{"compound": "AgErTe2", "space_group": "P-421m", "method": "HSE06", "remark": "4f levels left out", "calculated VBM–CBM gap [eV]": 1.39}